Computed values

Iodine incorporated on the tellurium sublattice (site 1 of 4) in ordered CdS0.1Se0.5Te0.4 [P1, triclinic] (on 1 of 8 sublattice sites) was studied in DFT-HSE06 (remark: doubtful: it includes the strain energy of another functional's geometry), where its energy of substitution equals 0.68 eV.
Within DFT-r2SCAN, lead incorporated on the aluminum sublattice (next to 9 Al and 3 Cr) in CrAl5 [C2/c, monoclinic] (on 1 of 30 sublattice sites) (remark: doubtful) is found to have an energy of substitution of 2.06 eV.